DFT results

[GGA-PBEsol] Al3O6Sc in R3, No. 146: average electron effective mass = 2.44 m_e
[GLLB-SC] InSe (indium(II) selenide) in R3m, No. 160, 2D slab, 3-layer slab: average electron effective mass = 0.16 m_e